{"formula": "Sc2CuPd", "sg": "Fm-3m", "case": "on the lattice of Sc2PtPd", "xc": "hybrid DFT (HSE06)", "mean density of states in a window of roughly ±0.2 eV centred on E_F [states/eV per atom]": 0.561, "average band velocity magnitude at E_F [10⁵ m/s]": 6.499}
{"formula": "TaNiCu₄", "sg": "F-43m, No. 216", "xc": "DFT (LDA)", "mean density of states in a window of roughly ±0.2 eV centred on E_F [states/eV per atom]": 0.634}